Calculated properties

We ran LDA on rhombohedral InSbSe₂ in No. 166 (remark: doubtful: it includes the strain energy of another functional's geometry) and found that its formation energy per atom is -0.3 eV atom⁻¹. We ran LDA on tetragonal Pd₃CuGa₂ in No. 123 (remark: doubtful: it includes the strain energy of another functional's geometry) and found that its formation energy per atom is -0.5 eV atom⁻¹. We ran r2SCAN+D3(BJ) on tetragonal MgPbP₂ in No. 122 and found that its formation energy per atom is -0.2 eV atom⁻¹. When InGa6P3NSb3 in Cm is calculated with PBEsol, the formation energy per atom is -0.1 eV atom⁻¹.